Simulation summary

We ran PBEsol on rescaled r²SCAN geometries on the bound H–vacancy pair, with the vacancy on the Ta site, in Ta₄N₅ in I4/m, No. 87 (remark: not checked against measurements) and found that its log10 of the vacancy concentration per host atom required to trap 50% of the H at 100 °C is -16.2, its log10 of the vacancy concentration per host atom required to trap 50% of the H at 400 °C is -9.2 and its log10 of the vacancy concentration per host atom required to trap 50% of the H at 800 °C is -6.0.